Formula & Space group & Functional & Result \\
\hline
TaNbS4 & P-6m2 & r2SCAN+rVV10 & Nb quadrupolar coupling constant C_Q (absolute value) 59.2 MHz; maximum niobium nuclear quadrupole resonance (NQR) frequency 9.86 MHz \\
C3H12NNaO8P2 & P-1 & r2SCAN+rVV10 & N quadrupolar coupling constant C_Q (absolute value) 1.12 MHz; maximum nitrogen nuclear quadrupole resonance (NQR) frequency 0.995 MHz \\